DFT results

| Compound | Symmetry | Case | Functional | Remark | Result |
|---|---|---|---|---|---|
| Ga2CS | R3m, no. 160 | - | revPBE+D3(BJ) | - | hole mass (harmonic mean over directions) 0.295 m_e |
| SnSSe | Pm, no. 6 | free-standing 2D crystal, 2 ML | PBE+D3(BJ) | - | hole mass (harmonic mean over directions) 0.342 m_e |
| NaLiH4N2 | Fdd2, no. 43 | - | DFT (PBEsol) | doubtful | hole mass (harmonic mean over directions) 1.182 m_e |
| SnZnS2 | R3m, no. 160 | free-standing 2D crystal, 2 ML | DFT-LDA | - | hole mass (harmonic mean over directions) 1.978 m_e |
| Ga5AlAs6 | C222 | - | r2SCAN meta-GGA | - | hole mass (harmonic mean over directions) 0.145 m_e |
| In2GaAl2P5 | R3m | - | r2SCAN+rVV10 | - | hole mass (harmonic mean over directions) 0.283 m_e |
| GeSiO3 | R-3, no. 148 | free-standing 2D crystal, 2 ML | GLLB-SC | - | hole mass (harmonic mean over directions) 1.175 m_e |
| Mo3SeS5 | Cm, no. 8 | - | PBE+D3(BJ) | - | hole mass (harmonic mean over directions) 0.722 m_e |
| Sb2SSeTe | R3m, no. 160 | - | r2SCAN+D4 | doubtful | hole mass (harmonic mean over directions) 0.320 m_e |
| BaSrTiSnO6 | F-43m, no. 216 | - | DFT-LDA | - | hole mass (harmonic mean over directions) 1.043 m_e; shear modulus (Hill average) 108.4 GPa; Young's modulus (Hill average) 271.4 GPa; highest zone-centre vibration of the computed cell 804.7 cm⁻¹ |
| CdPbO2 | P4mm, no. 99 | - | r2SCAN+rVV10 | - | hole mass (harmonic mean over directions) 0.977 m_e |
| In2ScGaAl4O12 | P1 | - | DFT-LDA | doubtful | hole mass (harmonic mean over directions) 4.149 m_e |
| InGaBAlP4 | Pm, no. 6 | - | PW91 | - | hole mass (harmonic mean over directions) 0.259 m_e |
| ScGaAl2P4 | Pm, no. 6 | - | r2SCAN meta-GGA | - | hole mass (harmonic mean over directions) 0.772 m_e |
| 1T-hafnium diselenide | - | free-standing 2D crystal, 4 ML | rev-vdW-DF2 | - | hole mass (harmonic mean over directions) 0.183 m_e |
| Zn4Te2SSe | Amm2, no. 38 | - | DFT (PBEsol) | - | hole mass (harmonic mean over directions) 0.203 m_e; shear modulus (Hill average) 26.89 GPa; Young's modulus (Hill average) 70.06 GPa; highest zone-centre vibration of the computed cell 268.4 cm⁻¹; energy of mixing from Zn4S3Se and Zn4Te3Se in the Amm2 structure 30.07 meV/atom; Poisson's ratio (Hill average) 0.303 |